First-principles data

With GGA-PBEsol, we obtain for As3LaMg2Zn (space group No. 194) a hole mass (harmonic mean over directions) of 0.155 m_e.

Calculations on BaMg2P2O8 (space group P-3) (-3% biaxial strain in the (0001) plane) with r²SCAN (remark: doubtful) yield a hole mass (harmonic mean over directions) of 8.075 m_e.